- N-decorated Σ3(112)/[11̄0] STGB in fcc-Ir, at interstitial sites, 2.76 atoms nm⁻² of solute: r²SCAN (remark: the solute changed the boundary's structure) minimum N–Ir separation 2.04 Å, q_Bader(N solute) -0.93 e, solute-induced expansion normal to the boundary (relative to the clean boundary) 0.17 Å